First-principles data

solid Sn(C12H28NP2SeTe)2 (C12H28NP2SeTe has SMILES CC(C)P(=[Se])(N=P([Te-])(C(C)C)C(C)C)C(C)C), 4 formula units per primitive cell of the P21/c molecular crystal / rev-vdW-DF2 / mean distance between bonded tin and selenium atoms: 3.007 angstrom / mean distance between bonded tin and tellurium atoms: 2.935 angstrom / intermolecular d_min(C···H): 2.71 angstrom / shortest intermolecular H···H distance: 2.18 angstrom / shortest intermolecular C···C distance: 3.38 angstrom / intermolecular d_min(Sn···C): 3.98 angstrom